Computed values

| Compound | System | Method | Remark | Result |
|---|---|---|---|---|
| amorphous-phase InGaZnO$_4$ | H atom (neighbours Ga at 1.54 Å (which has 3 O); nearest O at 2.60 and 2.72 Å; H at 2.24 Å) at an O vacancy holding two H (charge 0; as two H on metals; the missing O was bonded to 2 In and 1 Ga; nearest metals In at 2.0 Å, Ga at 2.0 Å, In at 2.9 Å, Ga at 3.6 Å and Ga at 3.9 Å) | DFT-r2SCAN | such values missed their lab check, which had only other elements; a learned potential made the glass; includes a lasting rearrangement of the glass | ²H quadrupole coupling constant C_Q 0.081 MHz; quadrupolar asymmetry parameter η$_Q$ 0.11 |
| the Σ13 (431)[-111] symmetric tilt grain boundary in fcc Rh | - | DFT-PBEsol | not checked against measurements; the work of separation may be too high | separation work 4.09 J/m2 |
| clean Ru(0001) surface | F atom (in F4W; bonded to W, and to Ru of the surface; one of 2 alike) of the adsorbed product of the step WF5* → WF4* + F* (earlier: WF6 dissociates at its bond to F), areal coverage of 0.99 per square nanometer | RPBE ΔSCF on r²SCAN+rVV10 geometries | not checked against measurements; the product may have lower forms | F 1s binding energy shift relative to F bonded to W in gas-phase WF$_6$ (work function of the adsorbate-free surface added) -3.68 eV |
| SiH$_3$OCH(CH$_2$N(CH$_3$)$_2$)(CH$_3$) adsorbate on the Ni(111) slab | - | optB88-vdW//rev-vdW-DF2 | the same calculation in rev-vdW-DF2 missed its lab check on binding energies | harmonic ΔG$_{ads}$ at 200 °C, 10 Pa 0.28 eV; harmonic ΔG$_{ads}$ at 300 °C, 10 Pa 0.54 eV; harmonic ΔG$_{ads}$ at 400 °C, 10 Pa 0.79 eV |
| CF adsorbed on the clean RuAl(110) surface | molecular adsorbate, areal density 1.00 nm⁻² | RPBE | the same calculation in r2SCAN+rVV10 missed its lab check; at best metastable, as a reacted form is lower in r2SCAN+rVV10 | electronic adsorption energy ΔE$_{ads}$, exothermic negative -4.72 eV |
| gaseous Ru(CO)4(PEt3) | - | ωB97M-V//PBE0-D3(BJ) | - | spin multiplicity 2S+1 of the electronic ground state 1 |
| single Ru adatom on the Cu(100) surface whose outermost layer is one-quarter Pt | - | r²SCAN+rVV10 | the adatom is metastable, as it's lower once it enters or rearranges the surface; the added element's arrangement is assumed | d$_{min}$(adatom–Cu) at the lowest-energy adsorption site 2.45 Å; z$_{ad}$ − z$_{top}$(clean) at the lowest-energy site 1.66 Å; Bader charge at the lowest-energy site 0.15 e; abs(μ$_{spin}$) on the adatom (Hirshfeld, lowest site) 2.48 μB |
| AsH3 adsorbed on bare W(110) | coverage 0.88 per nm², intact | RPBE | at best metastable, as a reacted form is lower in r2SCAN+rVV10 | length of the shortest adsorbate-to-surface As-W bond 2.64 Å |
| CHOH adsorbed on Si-terminated Mo3Si(110) | - | rev-vdW-DF2 | - | total net Bader charge summed over the adsorbate atoms -1.03 e; adsorption-induced work function change at a coverage of one adsorbate per 1.35 nm² -0.27 eV; highest adsorbate normal-mode frequency (harmonic approximation) 3497 cm⁻¹ |
| monoclinic HfO$_2$ | Mo$_{\mathrm{i}}$ defect, ground-state configuration in each charge state | DD-r²SCAN | the supercell may bias an open shell's anisotropy; not checked against measurements | formation energy shift per percent of tensile biaxial (001) strain, q = +2, at E$_F$ = E$_V$ -77 meV/%; strain coefficient of the formation energy for uniaxial stress along [100], tension positive, charge state q = +2, E$_F$ = VBM 62 meV/% |
| vitreous AlN | one He atom, one cell's bottleneck, TS, ring atoms: 4 Al + 4 N, center to nearest atom of undisturbed glass: 1.26 Å, shortest contact: He–Al 2.00 Å | r²SCAN+rVV10 | a learned potential made the glass; bonds of the glass change | maximum guest harmonic frequency in the frozen-host approximation 930 cm⁻¹; harmonic vibrational frequency of the guest's 2nd highest mode with the glass atoms frozen 530 cm⁻¹ |
| Ge–H bond cleavage in the germanium cluster model GeH(GeH$_3$)$_2$-H by HF$_2$⁻ in aqueous solution | 1 further explicit water, etchant at 1 mol/L, direct path with no adduct | ωB97M-V/C-PCM//B3LYP-D4 | this method missed its lab check; with so few waters the separated reactants lie too high, so the etchant seems too reactive; ωB97M-V's barriers for Ge and SiGe are far above those from measured etch rates | Gibbs energy of activation at 25 °C taken as the largest increase from the reactants or any preceding minimum 140.4 kJ mol⁻¹; decadic logarithm of the Eyring–Polanyi rate per bond in s⁻¹ at 25 °C with etchant at 1 mol dm⁻³ -11.8 |